Calculated properties

crystal & symmetry & theory & volume per atom [Å^3/atom] \\
\hline
TiZrHf$_4$N$_4$ & P2/m & HSE12+SOC & 13.4 \\